formula, space group, system, method, remark, electronic DOS in a window of about ±0.2 eV centered on the Fermi energy [states/eV per atom]
(11-20) LaAu2ZnGa2 surface, P-3m1, 8.7 Å thick layer, r²SCAN, -, 0.597
Au3In, -, "thin film exposing the (001) face, ~10 Å thick, outermost In replaced by Sn", LDA+SOC, doubtful, 0.297